Computed values

reaction Ir(hfac)(CO)2* → Ir(CF3C(O)CC(CF3)O)(CO)2* + H* on Ir(111) precovered with 5.0 O per nm², 1.61 nm² cell, hfac: hexafluoroacetylacetonate
functional: RPBE//rev-vdW-DF2
remark: the barrier may be far too high, as the path may not begin at the reactant's lowest pose
energy barrier for the surface reaction from the adsorbed initial state: 2.06 eV
energy of the activated complex relative to the reactant in the gas phase: 1.88 eV
change in apparent activation energy relative to the clean surface, both measured from the gas phase: 0.95 eV

CH3OH(a) → CH3O(a) + H(a) on the Rh(211) surface with a preadsorbed chlorine density of 5.6 atoms/nm², in-plane cell area 1.07 nm²
functional: rev-vdW-DF2
remark: this method missed its lab check on clean surfaces' barriers
energy barrier for the surface reaction from the adsorbed initial state: 0.93 eV
activation barrier for the back reaction starting from separately adsorbed products: 0.57 eV
change in apparent activation energy relative to the clean surface, both measured from the gas phase: 0.49 eV

SiH(CH3)3(a) → Si(CH3)3(a) + H(a) on the Mo(110) surface with a preadsorbed bromine density of 5.3 atoms/nm², in-plane cell area 1.12 nm²
functional: r2SCAN+rVV10//rev-vdW-DF2
remark: the same calculation in rev-vdW-DF2 missed its lab check on clean surfaces' barriers; the layer rearranges into a higher form than its reference, and a lower one may exist
energy barrier for the surface reaction from the adsorbed initial state: 0.08 eV

reaction Ti(CH3)Cl3* → Ti(CH2)Cl3* + H* on Al-terminated Al3Ti(110) precovered with 7.1 CH3 per nm², in-plane cell area 1.4 nm²
functional: optB88-vdW//rev-vdW-DF2
remark: the same calculation in rev-vdW-DF2 missed its lab check on clean surfaces' barriers; an adsorbed state may be short-lived; the layer has a lower arrangement that the search missed; the layer rearranges into a higher form than its reference, and a lower one may exist; the search may have missed a lower arrangement of the layer; the layer is metastable; a lower path may have been missed
energy barrier for the surface reaction from the adsorbed initial state: 2.12 eV